Simulation summary

Within DFT (PBEsol), the (110) facet of ZrIrPdAl (F4̄3m) (6.7 Å slab) is found to have an E_vac − E_F of 4.2 eV.

Within r2SCAN meta-GGA, the (010) facet of MgLa₂Pt₂Al₃ (Cm) (10.8 Å slab) is found to have an E_vac − E_F of 3.8 eV.

The (010) facet of AgCu₆ (Immm) (7.0 Å slab) was studied in r2SCAN meta-GGA, where its E_vac − E_F equals 4.3 eV.

Within BLYP, the (112̄0) facet of Hf₂GaN (R3̄m) (7.9 Å slab) is found to have an E_vac − E_F of 2.8 eV.

Within r2SCAN meta-GGA, the (010) facet of AuAg₃ (Cmcm) (9.9 Å slab) is found to have an E_vac − E_F of 4.6 eV.

The (110) surface of AgCuIn2Bi2 (F222) (4.8 Å film) was studied in BEEF-vdW (remark: doubtful), where its E_vac − E_F equals 4.2 eV.

Within optB88-vdW, the (010) facet of La₃Au₂Si₄ (C2/m) (6.4 Å slab) is found to have an E_vac − E_F of 3.4 eV.

Bromine replacing selenium (3-fold site) in a sheet of arsenic selenide (1 of 27 replaced) was studied in r2SCAN+D3(BJ)-ATM (remark: doubtful), where its E_vac − E_F equals 4.4 eV.

Within HISS, the (112̄0) facet of AgCuAl₄ (P3m1) (5.7 Å slab) (remark: doubtful: the cells may differ in a second way, such as a distortion that only some of them made, so their differences needn't come from the stated change) is found to have an E_vac − E_F of 4.3 eV.

Within r2SCAN meta-GGA, a thin (110)-oriented layer of Co₃Pt₂Al (~8 Å thick ({110} of the parent tetragonal lattice), outermost Al replaced by Mn) is found to have an E_vac − E_F of 4.8 eV.

Within HISS, the (112̄0) facet of Sc₄GaC₂Bi (P6̄m2) (8.4 Å slab) is found to have an E_vac − E_F of 2.7 eV.

When the (001) surface of Al (Fm-3m) is measured, the work function is 4.41 eV (fcc, (001) face). The (001) facet of face-centered cubic aluminum (6.0 Å slab) was studied in r2SCAN meta-GGA (remark: doubtful), where its E_vac − E_F equals 4.5 eV.